HfAu$_{2}$Al(10-10) in P6$_{3}$/mmc, 11.4 Å film; WC; calculated band gap: 0.0 eV
Ru2BiPb3 in C2/m; HSE; calculated band gap: 0.0 eV
scheelite LuNbO4 in I41/a; HISS; calculated band gap: 6.3 eV
Sc$_{2}$SnN(11-20) in P6$_{3}$/mmc, 4.9 Å film; GGA-PBEsol; calculated band gap: 0.0 eV
ordered HgS$_{0.75}$Te$_{0.125}$Se$_{0.125}$ in Pm; HSE12; calculated band gap: 0.5 eV
VB$_{3}$(0 0 1) in C2/m, 11.0 Å film; HSE; calculated band gap: 0.0 eV
ordered W$_{0.5}$Mo$_{0.5}$(0 1 0) in Amm2, 6.7 Å film; HSE; calculated band gap: 0.0 eV
Zr$_{3}$NbC$_{2}$N$_{2}$ in P-6m2; HSE; calculated band gap: 0.0 eV